{"compound": "SrLaZnTaO6", "space_group": "#216", "method": "r²SCAN", "average volume per atom [Å³ per atom]": 13}
{"compound": "K3PdP2I", "space_group": "P21/m", "method": "HSE", "calculated min. direct gap [eV]": 1.95}